Computed values

A carbon–sulfur defect pair (C_i–S_C) in cubic diamond (carbon) (charge +1, spin 1/2, about C1 symmetry, nucleus: C with 4 C at 1.47 to 1.60 Å, 2.16 Å from the atom with the most spin) was studied in DD-PBE0 on HSE06 geometries, where its isotropic ¹³C hyperfine coupling a equals 67.0 MHz, its axial ¹³C hyperfine coupling b (A∥ = a + 2b) equals 5.70 MHz and its net spin on the atom (in its Voronoi cell) equals 0.044 electrons.
Within HSE06, a beryllium–boron defect pair (Be_Si–B_C) in 4H-silicon carbide (4H polytype, charge -2, spin 1/2, on the hexagonal site of Si and the quasi-cubic site of C, about Cs symmetry, nucleus: C with 3 Si at 1.84 to 1.85 Å and 1 Be at 1.85 Å, 3.11 Å from the atom with the most spin, mean of 2 alike) is found to have an isotropic ¹³C hyperfine coupling a of 14.2 MHz, an axial ¹³C hyperfine coupling b (A∥ = a + 2b) of 3.90 MHz, a net spin on the atom (in its Voronoi cell) of 0.035 electrons, a net s spin on the atom (in its PAW sphere) of 0.003 electrons and a net p spin on the atom (in its PAW sphere) of 0.018 electrons.